First-principles data

crystal	system	functional	remark	ideal coercive field from the steepest point of the switching energy profile, forward [MV/cm]	intrinsic coercive field from the maximum slope of the switching path, backward [MV/cm]
polar Pca2₁ Hf0.5Zr0.5O2 containing Sr on 3.12% of cation sites together with compensating O-site vacancies on 1.56% of O sites	(001) film at -1% biaxial strain, one quasi-random Zr16Hf15SrO63 cell, uniform polarization reversal with the polar and spacer layers swapping roles	r²SCAN	the same calculation in r2SCAN+rVV10 missed its lab check; real films switch at far lower fields	11.5	10.2
wurtzite-type AlN with calcium substituted on 8.33% and zirconium on 8.33% of the cation sites	(0001) film at 0% biaxial strain, one quasi-random Al40Ca4Zr4N48 cell, uniform polarization reversal through the layered hexagonal structure	LDA	the same calculation in r2SCAN+rVV10 missed its lab check; real films switch at far lower fields	29.0	27.6
polar o-phase HfO2 (Pca2_1) doped with La on 6.25% of cation sites, with 1.56% of the O sites vacant for charge compensation and a further 1.56% vacant uncompensated	stress-free, one quasi-random Hf30La2O62 cell, uniform polarization reversal with oxygen crossing the cation planes, through Pbcm	r2SCAN+rVV10	this method missed its lab check; an electronic state is unsure; real films switch at far lower fields	17.7	18.2
polar orthorhombic (Pca21) HfO2 with Mg on 3.12% of the cation sites and Nb on 6.25% of the cation sites	stress-free, one quasi-random Hf29Nb2MgO64 cell, uniform polarization reversal with oxygen crossing the cation planes, through Pbcm	r²SCAN	the same calculation in r2SCAN+rVV10 missed its lab check; real films switch at far lower fields	17.6	18.0
polar orthorhombic (Pca21) Hf0.5Zr0.5O2	(101) film at +1% biaxial strain, one quasi-random Hf16Zr16O64 cell, uniform polarization reversal with the polar and spacer layers swapping roles	r2SCAN+rVV10	this method missed its lab check; another path to the same state is lower; real films switch at far lower fields	16.7	16.2
polar orthorhombic (Pca21) HfO2 with Ca on 3.12% of the cation sites and Mo on 3.12% of the cation sites	stress-free, one quasi-random Hf30CaMoO64 cell, uniform polarization reversal through the tetragonal structure	r²SCAN	the same calculation in r2SCAN+rVV10 missed its lab check; real films switch at far lower fields	15.1	12.5
polar Pca2₁ phase of ZrO2 with 3.12 cat.% Ca and 3.12 cat.% W	stress-free, one quasi-random Zr30CaWO64 cell, uniform polarization reversal with oxygen crossing the cation planes, through Pbcm	GGA-PBEsol	the same calculation in r2SCAN+rVV10 missed its lab check; real films switch at far lower fields	15.1	15.8
wurtzite-type AlN with gallium substituted on 8.33% and lutetium on 8.33% of the cation sites	stress-free, one quasi-random Al40Ga4Lu4N48 cell, uniform polarization reversal through the layered hexagonal structure	GGA-PBEsol	the same calculation in r2SCAN+rVV10 missed its lab check; real films switch at far lower fields	26.3	26.5
wurtzite-type AlN with magnesium substituted on 16.7% and silicon on 16.7% of the cation sites	(0001) film at +3% biaxial strain, one quasi-random Al32Mg8Si8N48 cell, uniform polarization reversal through the layered hexagonal structure	r²SCAN	the same calculation in r2SCAN+rVV10 missed its lab check; real films switch at far lower fields	26.9	26.8
polar orthorhombic (Pca21) Hf0.5Zr0.5O2 with Gd on 12.5% of the cation sites and F on 6.25% of the anion sites	stress-free, one quasi-random Hf14Zr14Gd4O60F4 cell, uniform polarization reversal with oxygen crossing the cation planes, through Pbcm	r²SCAN	the same calculation in r2SCAN+rVV10 missed its lab check; real films switch at far lower fields	15.9	15.1
polar orthorhombic (Pca21) HfO2 with Y on 6.25% of the cation sites and compensating vacancies on 1.56% of the O sites	(001) film at +1% biaxial strain, one quasi-random Hf30Y2O63 cell, uniform polarization reversal through the tetragonal structure	GGA-PBEsol	the same calculation in r2SCAN+rVV10 missed its lab check; the tetragonal structure is no minimum here, so the path may pass by others; real films switch at far lower fields	13.7	12.2
polar Pca2₁ HfO2 containing Ca on 6.25% of cation sites together with compensating O-site vacancies on 3.12% of O sites	(001) film at +2% biaxial strain, one quasi-random Hf30Ca2O62 cell, uniform polarization reversal with the polar and spacer layers swapping roles	LDA	the same calculation in r2SCAN+rVV10 missed its lab check; real films switch at far lower fields	16.4	16.6